| Compound | Space group | System | Functional | Remark | Result |
|---|---|---|---|---|---|
| amorphous SiO2 bearing 4.1 OH groups per square nanometer | - | surface O atom (bonded to Si, and to Zr of the adsorbate; accepting 2 H bonds from O; 0.4 Å below the adsorbate-free surface's top heavy atom; one of 2 alike) beside reacted Zr(NMe2)4 (turned into C8H26N4Zr (with H2 from the slab, on O)), adsorbed at an areal density of 0.69/nm² | PBEsol ΔSCF on r2SCAN+rVV10 geometries | its lab check passed, but had no case like this; one small patch, and a learned potential made the glass; the surface is metastable, as it has a lower form; other products may be lower | binding energy E_b of the oxygen 1s level with respect to the vacuum level of the surface without adsorbates (calibrated to one measured line) 536.14 eV; O 1s binding energy shift relative to the substrate peak -2.03 eV |
| monoclinic HfO2 | P21/c | Fe on Hf's site, in its lowest form at each charge | HSE06 hybrid DFT | the supercell may bias an open shell's anisotropy; not checked against measurements | slope of defect formation energy vs. (001) biaxial tensile strain, charge state -2, Fermi level at VBM -92 meV/%; dE^f/dε under [100] uniaxial tension, charge state -2, E_F = E_V -93 meV/% |
| wz-Al0.67Sc0.33N with a cation-site Ga concentration of 16.7% | - | (0001)-oriented film at +2% biaxial strain, single Al24Sc16Ga8N48 special quasirandom structure | r2SCAN+rVV10 | - | mean Born effective charge of Al, ⊥ c 2.66 e; average Born effective charge of Al along the c axis 2.77 e; mean Born effective charge of Sc, ⊥ c 3.00 e; average Born effective charge of Sc along the c axis 3.37 e; mean Born effective charge of Ga, ⊥ c 2.69 e; average Born effective charge of Ga along the c axis 2.92 e |
| amorphous In-Ga-Zn oxide (In:Ga:Zn = 2:1:1) | - | In atom (neighbours O at 2.02, 2.07, 2.10 and 2.56 Å; nearest metal Zn at 2.97 Å; 1.99 Å from the defect) with the most spin in its sphere at an O vacancy (charge +1; the missing O was bonded to 3 In and 1 Zn; nearest metals Zn at 1.9 Å, In at 2.0 Å, In at 2.4 Å, In at 2.7 Å and Zn at 3.5 Å) | LAK on r2SCAN geometries | not checked against measurements; a learned potential made the glass; the isotropic part lacks core polarization; this form is never the stable one in HSE06 | A_iso(¹¹⁵In) 2077 MHz; smallest-magnitude principal value of the ¹¹⁵In hyperfine tensor 1992 MHz; principal ¹¹⁵In hyperfine coupling constant of intermediate magnitude 1993 MHz; ¹¹⁵In hyperfine interaction along the principal axis of strongest coupling 2247 MHz |
| the aqueous cleavage of the Si-N bond of Si(NHSiH3)3-NH2 (a cluster model of silicon nitride) by water (helped by H2SO4) | - | 3 further explicit waters, etchant at 1 mol/L, its parts already together, associative path | ωB97M-V/SMD//B3LYP-D4 | this method missed its lab check; the change with temperature is unreliable; ωB97M-V's Si-N barriers are far below those from measured etch rates | Gibbs energy of activation at 80 °C taken as the largest increase from the reactants or any preceding minimum 36.7 kJ/mol; log10 of the reaction rate per bond in 1/s from the Eyring equation at 80 °C with the preassociated etchant complex at 1 M 7.4; Gibbs energy of activation at 160 °C taken as the largest increase from the reactants or any preceding minimum 39.6 kJ/mol; log10 of the reaction rate per bond in 1/s from the Eyring equation at 160 °C with the preassociated etchant complex at 1 M 8.2 |
| a free-standing (011) film of 8 cation layers cut from polar orthorhombic (Pca21) Hf0.5Zr0.5O2 | - | polar axis c, Hf and Zr in alternate planes, with 1 × (OH⁻ added on the positive face and H⁺ added on the negative face) per 37 Å² cell | r2SCAN+rVV10 | not checked against measurements; sensitive to the arrangement of H | vacuum level difference between the polar faces (positive minus negative) 1.24 eV |
| TiO2 in the anatase structure with 1 interstitial Mg accompanying 1 Mg-for-Ti substitution per 8 formula units | - | most favorable arrangement found, P1 symmetry, no external stress, a ≤ b in the ideal anatase frame | DFT (PBEsol) | the same calculation in PBEsol on the r2SCAN+rVV10 structure missed its lab check | high-frequency dielectric constant along a 6.06; ε^∞_bb 5.73; optical dielectric constant along the c axis 5.51 |
| am-InGaZnO4 | - | O atom (bonded to 2 Ga and 2 Zn at 1.89 to 2.29 Å), pristine structure from quench run 5 | LAK on r2SCAN geometries | such values missed their lab check; a learned potential made the glass | oxygen-17 quadrupolar coupling C_Q -1.55 MHz |
| the gas-phase dissociation TaF5(OH2) → TaF4(OH2) + F | - | - | B2GP-PLYP-D3(BJ)//ωB97X-D3(BJ) | not checked against measurements | bond cleavage energy at 0 K 6.29 eV |
| cobalt disilicide (CoSi2) | Fm-3m | Co_i, interstitial void site, not a split interstitial, lowest-energy configuration found | PBEsol + dilute-defect thermodynamics | not checked against measurements | effective formation energy at 300 °C in the stoichiometric crystal 0.59 eV; apparent activation energy of defect formation at 300 °C for a 0.2 at.% Co excess 0.00 eV; apparent activation energy of defect formation at 300 °C for a 0.2 at.% Si excess 0.93 eV |
| zinc blende AlN with Ca on 25% of the cation sites and Hf on 25% of the cation sites | - | stress-free, one quasi-random Al24Ca12Hf12N48 cell | r2SCAN+rVV10 | - | mean atomic charge of Al from Bader analysis 2.47 e; mean atomic charge of Hf from Bader analysis 2.27 e; mean atomic charge of Ca from Bader analysis 1.43 e; mean atomic charge of N from Bader analysis -2.16 e |
| gaseous GaBr | - | name: gallium monobromide | ωB97X-D3(BJ) | - | zero-point vibrational energy (ZPVE) 0.017 eV; harm. freq. 278 cm^-1 |
| gaseous SnFCl3 | - | name: trichlorofluorotin | binary-encounter-Bethe (BEB) theory on Hartree-Fock orbitals with an ωB97M-V threshold | - | peak electron-impact TICS 12.2 Å² |
| otherwise uncovered silicon (001) surface with 2×1 periodicity | - | reaction PH* → P* + H* (decomposition of an adsorbed fragment; the group's H moves to a surface Si atom that is two bonds from its site) bridging the two atoms of one dimer (Si and Si), 2.36 nm² slab cell | rev-vdW-DF2//r2SCAN+rVV10 | r2SCAN+rVV10 missed its lab check on barriers; the path was followed in a higher electronic state | reaction barrier 0.86 eV; reverse barrier height E_b,rev 0.75 eV |
| two-atom system of uncharged B and O in free space | - | lowest-energy state found, with respect to the isolated atoms | scalar-relativistic Hartree-Fock | not checked against measurements | E_int at R = 0.25 Å 630.5 eV; E_int at R = 0.3 Å 423.8 eV; E_int at R = 0.35 Å 300.5 eV; E_int at R = 0.4 Å 223.1 eV; E_int at R = 0.45 Å 171.3 eV; E_int at R = 0.5 Å 129.6 eV |
| SiH(NMe2)3 adsorbed on amorphous Al2O3 with 7.2 OH per nm² | - | molecular adsorption, coverage 0.90 nm⁻² | r2SCAN+rVV10 | one small patch, and a learned potential made the glass; the surface is metastable, as it has a lower form | surface deformation energy 0.81 eV; ΔE_def of the adsorbate 0.71 eV; interaction energy between the deformed adsorbate and the deformed surface -2.90 eV; nonlocal dispersion contribution to the adsorption energy -0.68 eV |
| an isolated pair of neutral Si and Y atoms | - | lowest electronic state found, spin-unrestricted | scalar-relativistic r2SCAN | - | net number of unpaired spins at a separation of 1.1 Å 1; net number of unpaired spins at a separation of 1.2 Å 1; net number of unpaired spins at a separation of 1.3 Å 1; net number of unpaired spins at a separation of 1.4 Å 1; net number of unpaired spins at a separation of 1.5 Å 1; net number of unpaired spins at a separation of 1.6 Å 1 |
| wz-Ga0.75Sc0.25N with a cation-site In concentration of 12.5% | - | cell and ions relaxed to zero stress, single Ga30Sc12In6N48 SQS cell | HSE06 hybrid DFT | not checked against measurements | unit-cell parameter a 3.315 angstrom; unit-cell parameter c 5.270 angstrom |
| Y2Al | Pnma | after r2SCAN structural relaxation, unit cell with b < a < c | DFT (PBEsol) | - | average carrier speed at the Fermi level 2.58 ×10⁵ m/s |
| W(CO)6/MgO(100), clean surface | - | molecular adsorption, coverage 0.71 nm⁻² | r2SCAN+rVV10 | not checked against measurements | E_ads (negative for stable adsorption) -0.62 eV |
| nitrogen incorporated in place of oxygen in an amorphous Ga-Zn-O network (Ga-to-Zn ratio of 2 to 1) | - | charge -1, as a nitride ion, with N bonded to Ga at 1.81 Å, Ga at 1.82 Å, Zn at 1.88 Å | r2SCAN meta-GGA | a learned potential made the glass | ω_max of the defect (harmonic, host fixed) 902 cm^-1; Bader charge q_Bader of that N -1.60 e |
| P(OH)⁻ formation by electron attachment to gas-phase PO(OH) with loss of a neutral oxygen atom | - | - | B2GP-PLYP-D3(BJ)//ωB97X-D3(BJ) | not checked against measurements | thermodynamic threshold (T = 0 K) 6.50 eV |
| cubic scandium oxide | - | (N_O + V_O) complex, charge +1, atom: N with 4 Sc at 1.99 to 2.29 Å, part of the defect | r2SCAN ΔSCF | such values missed their lab check | ΔE_B(N 1s) relative to N_O (q = -1) 0.80 eV; N 1s initial-state CLS vs. N_O (q = -1) 0.95 eV; final-state contribution to the N 1s core-level shift relative to N on the O site in charge state -1 -0.15 eV |
| gas-phase dissociative electron attachment e⁻ + ZrF4(NHMe2) → ZrF4⁻ + HNMe2 | - | - | r2SCAN-D4//ωB97X-D3(BJ) | not checked against measurements | thermodynamic threshold (T = 0 K) 0.54 eV |